When Pt/Ru(0001) (single adatom, 1.5% biaxial tensile strain) is calculated with transition-state theory on r2SCAN+rVV10 (remark: not checked against measurements), the single-path hopping rate in the most favourable direction at 25 °C is 1e+06 s⁻¹, the single-path hopping rate in the most favourable direction at 100 °C is 1.9e+07 s⁻¹, the single-path hopping rate in the most favourable direction at 250 °C is 5.3e+08 s⁻¹ and the single-path hopping rate in the most favourable direction at 400 °C is 3.4e+09 s⁻¹.